DFT results

Q: What does AMSET (on r²SCAN's bands) give for ordered Ba0.8Sr0.2O in I4/m, no. 87 (wavelength: 248, thickness: 2000, diameter: 80, bias: 5, gap: HSE06, bands: semilocal)?
A: The electron drift mobility in the photodiode is 25.9 cm2/V·s and the hole drift mobility in the photodiode is 6.5 cm2/V·s.

Q: What does r²SCAN+U give for the (111) surface of NaMnInF6 in P42nm (remark: may be polar)?
A: The surface energy is 0.68 J m-2.

Q: What does GGA-PBEsol give for Pd6SiSe2 in P-62m, no. 189?
A: The ΔEf is -0.44 eV/atom.

Q: What does GGA-PBEsol give for Zr2C (dizirconium carbide) in P42/mnm, no. 136?
A: The bulk elastic modulus is 166 GPa.

Q: What does HSE06 give for Mg2Hg2Te3I2 in I-4m2, no. 119?
A: The theoretical Eg (direct) is 1.55 eV.

Task: estimate the perturbation theory (r²SCAN) result for In2Al2GeTe4 in C2, no. 5 (temperature: 600, bands: hse06, carriers: electrons, doping: 19).
Answer: electronic contribution to the dielectric constant as entered in AMSET 9.0

Q: What does Boltzmann equation in PET-OMat, on a structure that the potential relaxed and DFT didn't give for NiCo2(AsO4)2 in Cmce (temperature: 300) (remark: without scattering by spins)?
A: The average lattice thermal conductivity at room temperature from the Boltzmann transport equation with a machine-learned potential is 7.08 W/(m·K), the maximum directional lattice thermal conductivity κ_lat at room temperature (BTE with MLIP force constants) is 7.56 W/(m·K), the lattice thermal conductivity along the least conductive direction at room temperature (BTE, machine-learned potential) is 6.63 W/(m·K), the κph anisotropy ratio (max/min, 300 K, MLFF + BTE) is 1.14, the isotropic average of κl at room temperature in the absence of isotopic disorder (MLFF-based Boltzmann transport calculation) is 7.10 W/(m·K) and the κph(300 K) along a from Boltzmann transport with a machine-learned force field is 7.03 W/(m·K).

Q: What does r²SCAN give for Cu3Al in C2/m, no. 12?
A: The shear modulus of elasticity is 49 GPa and the tensile modulus is 133 GPa.
Experiment gives Cu3Al (bcc, Im-3m) a Young's modulus of 81.4 GPa (polycrystal, 873 K).

Task: estimate the r²SCAN+U result for PrVO4 in I41/amd.
Answer: average volume per atom 14.8 A^3/atom

Q: What does r²SCAN give for LiScTiB6 in P6mm, no. 183?
A: The ΔEf is -0.66 eV/atom.

Task: estimate the r²SCAN+rVV10 result for ZnGaAsS in Pmm2, no. 25.
Answer: net spin moment 0.00 μB per atom

Task: estimate the r²SCAN result for CuInSe2 in P-4m2.
Answer: ΔEf -0.56 eV/atom
Measurements on CuInSe2 (I-42d) find a formation enthalpy of -200 kJ/mol.

Q: What does GGA-PBEsol give for HfBeGa2 in P4/mmm, no. 123?
A: The mass density is 9.26 g cm⁻³, the E_compound − E_competing phases is 65 meV/atom and the density of states at the Fermi energy is 0.21 per eV per atom.

Q: What does HSE06, of the electrons alone, at long wavelengths give for Ag2TaNbO6 in R3?
A: The birefringence δ is 0.066 and the refractive index is 2.304.

Task: estimate the r²SCAN result for UMgAsN in P4/nmm, no. 129.
Answer: average volume per atom 18.6 A^3/atom

Task: estimate the r²SCAN+rVV10 result for a (1 1 1)-oriented surface of Li16Cu3Ag4AuSb8 in P-4m2, no. 115.
Answer: surface energy 0.66 J m-2